Calculated properties

| formula | system | theory | remark | result |
|---|---|---|---|---|
| amorphous mixed oxide of indium, gallium and zinc in the atomic proportions 10:1:1 | O atom (bonded to 2 In and 1 Ga at 1.81 to 2.16 Å), no defects, quench #4 | HSE06 on r2SCAN geometries | such values missed their lab check; a learned potential made the glass | ¹⁷O C_Q 4.32 MHz |
| low quartz (silicon dioxide) | Al–Al complex (Al_Si–Al_Si), charge -1, spin 1/2, about C1 symmetry, nucleus: Si with 4 O at 1.58 to 1.62 Å, 3.92 Å from the atom with the most spin | PBEsol on HSE06 geometries | - | N↑ − N↓ in the atom's Voronoi cell 0.001 electrons |
| gas-phase dissociation BH2(NEtMe) → BH2 + NEtMe | - | B2GP-PLYP-D3(BJ)//ωB97X-D3(BJ) | not checked against measurements | 0 K bond dissociation energy 5.55 eV |
| Si DB with Si_2O backbonding near the interface of HfO2/SiO2/Si(001) | 0.6 Å into the Si from interface 1, the upper (001) face of Si against SiO2, total charge 0, reaction: Si• + H2O → Si-OH + H | DFT-HSE06 | one path at one site in one model; the released atom ends up bonded, not free; an end point may not be fully relaxed; the path dips below its end; not checked against measurements | activation energy of the reverse reaction 0.65 eV |
| gaseous Ir(allyl)(CO) | name: (allyl)(carbonyl)iridium | ωB97X-D3(BJ) | - | stockholder (Hirshfeld) charge on Ir 0.09 e; total Hirshfeld charge of the allyl fragment -0.01 e; Hirshfeld (stockholder) charge of bound CO -0.08 e |
| the reaction Si2* → 2 Si* on Ni/Si-terminated NiSi(111) | - | harmonic transition-state theory on r2SCAN+rVV10//rev-vdW-DF2 | the same calculation in rev-vdW-DF2 missed its lab check on barriers; an adsorbate's atoms are at most weakly bonded to each other; the barrier may be far too high, as the path may not begin at the reactant's lowest pose | log10 kf(200 °C) in s⁻¹ 4.8; log10 kf(300 °C) in s⁻¹ 6.1; log10 kf(400 °C) in s⁻¹ 7.1 |
| splitting of CH3C(CH3)NCCH* into CH3C(CH3)N* + CHC* on the mixed cobalt/silicon-terminated CoSi(100) surface | - | rev-vdW-DF2 | the barrier may be too low, as DFT didn't follow the whole path | dTS(C-N), breaking bond 2.17 Å; imaginary frequency of the transition state (magnitude, rigid slab) 50 cm⁻¹; net Bader charge of the adsorbate at the transition state -2.02 e; ZPE correction to the forward barrier -0.09 eV |
| monoclinic (P21/c) ZrO2 with La on 3.12% of the cation sites and Ta on 3.12% of the cation sites | stress-free, one quasi-random Zr30LaTaO64 cell | HSE06 on r2SCAN+rVV10 geometries | not checked against measurements | HOMO energy relative to the polar Pca2_1 phase, anion-aligned -0.04 eV; ΔEC relative to the polar Pca21 phase (aligned at the anions) -0.12 eV |